| Compound | Space group | System | Method | Remark | Substitution energy [eV] |
|---|---|---|---|---|---|
| AlSc2YO6 | #146 | aluminum-site tin, 1 in 4 | r2SCAN | - | 5.3 |
| Au13In3 | P-6m2 | Mg substituting for In (site 1 of 2), 1 in 6 | MACE-MPA-0 (machine-learned potential) | - | -1.1 |
| Ga3NAs2 | #20 | gallium-site indium (next to 2 N), 1 in 12 | r2SCAN+rVV10+SOC | - | 0.4 |
| stannite ZnCu2GeSe4 | - | copper-site hafnium, 1 in 8 | LDA | doubtful: it includes the strain energy of another functional's geometry | -0.5 |
| MoN | #156 | molybdenum-site vanadium, 1 in 18 | PET-OMAD-S (machine-learned potential) | - | -1.9 |
| H-phase AlTi2N | - | titanium-site bismuth, 1 in 16 | r2SCAN | - | 5.5 |
| Zn6Sr5 | #12 | zinc-site lithium (site 3 of 3), 1 in 18 | MACE-MPA-0 (machine-learned potential) | - | 0.5 |
| Al2Ga2N3P | #160 | aluminum-site germanium (3-fold site), 1 in 8 | r2SCAN+SOC | doubtful: it includes the strain energy of another functional's geometry | 3.9 |
| rhombohedral AlBiO3 | - | aluminum-site tellurium, 1 in 8 | HSE06 | - | 9.9 |
| Zr3Y2La2O12 | #148 | lanthanum-site scandium, 1 in 4 | optB88-vdW | doubtful: it includes the strain energy of another functional's geometry | 0.5 |
| Sc2C | #164 | scandium-site tantalum, 1 in 18 | r2SCAN-L | doubtful: it includes the strain energy of another functional's geometry | 0.3 |
| Fe4VSc | #216 | scandium-site lutetium, 1 in 4 | MACE-MPA-0 (machine-learned potential) | - | 0.4 |